Computed values

- amorphous mixed oxide of indium, gallium and zinc in the atomic proportions 4:2:3, Ga atom (bonded to 4 O; 3.97 Å from the defect) at an O vacancy (charge +2; the missing O was bonded to 4 In; nearest metals In at 2.3 Å, In at 2.5 Å, In at 2.6 Å, Zn at 3.2 Å and In at 3.4 Å): LAK on r2SCAN geometries (remark: such values missed their lab check; a learned potential made the glass) ⁷¹Ga QCC (C_Q) -16.1 MHz
- amorphous mixed oxide of indium, gallium and zinc in the atomic proportions 3:2:1, O atom (bonded to 3 In and 1 Zn; 3.34 Å from the defect) at an O vacancy holding one H (charge -1; as H on metal; the missing O was bonded to 4 In; nearest metals In at 1.9 Å, In at 2.1 Å, In at 2.4 Å, In at 2.9 Å and Ga at 3.5 Å): DFT-r2SCAN (remark: not checked against measurements; a learned potential made the glass; it may ionize in a larger cell; metals trap two of the electrons, and in HSE06 such forms are almost never as stable as charge +1; without the cell's charged background, about 0.2 eV higher per unit of positive charge; with the core hole its sign may differ) initial-state O 1s binding energy relative to the average for oxygen in the defect-free film 0.21 eV, defect-induced initial-state shift in the O 1s binding energy of the same atom -0.05 eV
- elementary step Al(CH3)BrCl* → Al(CH3)Cl* + Br* on D0₂₃-type ZrAl3(110) with Al termination: rev-vdW-DF2 (remark: this method puts whole depositions too far uphill) ΔE_rxn (species adsorbed separately) -0.06 eV
- orthorhombic zirconium disilicide (ZrSi2) [Cmcm, No. 63], unsupported (010) film with a thickness of 3.96 nm, made, 26-atomic-layer slab, Si-terminated on both sides, unrelaxed spacing of 2.14 Å to the subsurface Zr layer, T = 300 K, transport along [001], projected onto atomic spheres: DFT-r2SCAN relative contribution of atomic layer 1 from the top (silicon) to the ballistic conductance 10.0 %, relative contribution of atomic layer 2 from the top (zirconium) to the ballistic conductance 8.9 %, relative contribution of atomic layer 3 from the top (silicon) to the ballistic conductance 1.4 %, relative contribution of atomic layer 4 from the top (silicon) to the ballistic conductance 1.1 %, relative contribution of atomic layer 5 from the top (zirconium) to the ballistic conductance 4.9 %, relative contribution of atomic layer 6 from the top (silicon) to the ballistic conductance 1.8 %
- bare Ir(111) surface, C atom (in C11H10Co2O5; bonded to H, C and 2 Co) of the adsorbed product of the step CCTBA → CO* + C11H10Co2O5* (CCTBA dissociates at its Co-C bond), adsorbate coverage of 0.98 per nm²: RPBE ΔSCF on r2SCAN+rVV10 geometries (remark: not checked against measurements; the product may have lower forms; a charge-transfer final state, so the main line may lie higher) core-level C 1s binding-energy shift (relative to C bonded to H, C and 2 Co in gaseous CCTBA, after adding the adsorbate-free surface's work function) -1.33 eV
- transition state of the gas-phase protolysis Cu(hfac)(vtms) + HI → Cu(vtms)I + Hhfac, singlet path; Hhfac: hexafluoroacetylacetone (enol), hfac: hexafluoroacetylacetonate, vtms: vinyltrimethylsilane, SiC5H12: ωB97X-D3(BJ) breaking copper–oxygen bond distance 2.00 Å, Mayer bond order (MBO) of the Cu–O bond being broken 0.48, breaking hydrogen–iodine bond distance 1.72 Å, Mayer bond order (MBO) of the H–I bond being broken 0.73, Cu-I distance (forming bond) 2.67 Å, Mayer bond order of the forming Cu-I bond 0.45
- amorphous In-Ga-Zn oxide (In:Ga:Zn = 1:2:1), In atom (neighbours O at 2.16, 2.20, 2.21, 2.24, 2.32 and 2.34 Å; nearest metal Ga at 3.06 Å; 2.68 Å from the defect) at an O vacancy with one H 3.7 Å away (charge 0; as H on metal; the missing O was bonded to 1 In and 2 Ga; the metals nearest to the vacant site are In at 1.7 Å, Ga at 1.8 Å, In at 2.7 Å, Ga at 2.8 Å and Ga at 3.2 Å): LAK on r2SCAN geometries (remark: a learned potential made the glass; it may ionize in a larger cell; this form is never the stable one in HSE06) integrated s spin density within the atom's PAW sphere 0.004 electrons, α minus β p-electron population in the atom's PAW sphere -0.001 electrons, d-orbital spin population in the atom's PAW sphere 0.000 electrons
- CH3OH adsorbed on Ru(10-15) precovered with 1.8 (Cp) per nm², 1.69 nm² cell: optB88-vdW//rev-vdW-DF2 (remark: the same calculation in rev-vdW-DF2 missed its lab check on clean surfaces) adsorption energy (negative values indicate binding) -0.87 eV
- metal-ferroelectric-metal stack of (001)-oriented P4mm PbTiO3 and Rh(001) electrodes at zero bias, 16 cation planes thick, TiO2 bottom and PbO top terminations, fcc Rh coherently strained to the film, atomically sharp monodomain model: LDA on r2SCAN+rVV10 geometries (remark: not checked against measurements) ΔE (Pup state minus P_down state) -0.27 J/m^2
- Al(CH3)2Cl adsorbed on the Ir-precovered (15.6 nm⁻²), Al/Ir-terminated (110) surface of IrAl, slab area 1.02 × 10⁻¹⁴ cm² per cell: rev-vdW-DF2 (remark: this method missed its lab check on clean surfaces; a bond is so stretched that an adsorbate may be little more than its pieces; an adsorbed state may be short-lived; it may split as it lands) adsorption energy (negative values indicate binding) -2.47 eV, shift in adsorption energy vs. the clean surface (positive if weaker) -0.54 eV
- initially adsorbate-free p(2×2) asymmetric-dimer Si(100) slab with F added at an areal density of 13.5 nm⁻², one impact of a neutral 25 eV Ne atom, projectile launched perpendicular to the surface, aimed to miss fluorine at height 1.0 Å by 0.72 Å and silicon at depth 0.2 Å by 1.81 Å, 0 K substrate, negative depths lie above the highest host atom: r2SCAN molecular dynamics (remark: one trajectory, not a mean) distance from the projectile to the nearest atom at 0.8 fs 2.81 Å, distance from the projectile to the nearest atom at 5 fs 2.19 Å, distance from the projectile to the nearest atom at 9.3 fs 1.61 Å, distance from the projectile to the nearest atom at 13.2 fs 1.33 Å, distance from the projectile to the nearest atom at 14.4 fs 1.35 Å, distance from the projectile to the nearest atom at 20.9 fs 1.85 Å
- ordered Hf0.5Zr0.5O2 [Pc, No. 7], defect pair of a C atom occupying an O lattice site and a Ga atom occupying a Hf lattice site, polar orthorhombic phase, alternating Hf/Zr (001) layers, charge state 0, S = 1/2, O site coordinated by 2 Hf and 1 Zr (average distance 2.11 Å), approximately C1 symmetry: r2SCAN on HSE06 geometries (remark: this charge is never the stable one) total carbon spin population 0.76 electrons, total gallium spin population 0.01 electrons, total hafnium spin population 0.01 electrons, total oxygen spin population 0.21 electrons, total zirconium spin population 0.01 electrons
- NH2 adsorbed on Ru/Si-terminated CsCl-type RuSi(110) precovered with 10.3 Si per nm², 0.97 nm² cell: r2SCAN+rVV10//rev-vdW-DF2 (remark: the same calculation in rev-vdW-DF2 missed its lab check on clean surfaces) formation energy relative to NH3(g) and H2(g) -0.81 eV, shift in adsorption energy vs. the clean surface (positive if weaker) -0.49 eV
- amorphous indium gallium oxide with an atomic In:Ga ratio of 1:2, O atom (neighbours Ga at 1.79 Å (which has 4 O), Ga at 1.87 Å (4 O), Ga at 2.08 Å (5 O)), quenched structure 4, no defects: r2SCAN ΔSCF (remark: not checked against measurements; a learned potential made the glass) O 1s chemical shift in binding energy, referenced to the average of all O sites in the defect-free film -0.37 eV
- alpha-quartz silica [P3221, No. 154], defect pair of a N atom occupying an O lattice site and a S atom occupying an O lattice site, charge 0, spin 1/2, about C1 symmetry, nucleus: O with 2 Si at 1.60 to 1.61 Å, 5.37 Å from the atom with the most spin: DFT-HSE06 isotropic ¹⁷O hyperfine constant A_iso -2.39 MHz, axial component of the ¹⁷O hyperfine tensor, (A∥ − A_iso)/2 -1.44 MHz, nuclear quadrupole coupling constant of ¹⁷O -5.40 MHz, η_EFG 0.24, integrated spin magnetization in the atom's Voronoi volume 0.008 electrons, net p-electron spin within the atom's projector augmented-wave sphere 0.006 electrons
- dissociation of adsorbed Si3H8 into adsorbed SiH3SiHSiH3 and adsorbed H on the Si-terminated (011) surface of IrSi (b < a < c setting) precovered with 5.1 F per nm², slab area 1.57 × 10⁻¹⁴ cm² per cell: optB88-vdW//rev-vdW-DF2 (remark: the same calculation in rev-vdW-DF2 missed its lab check on clean surfaces' barriers; an adsorbed state may be short-lived; it may split as it lands; the saddle is mainly another motion than the bond's breaking) activation energy (Ea) relative to the adsorbed reactant state 0.08 eV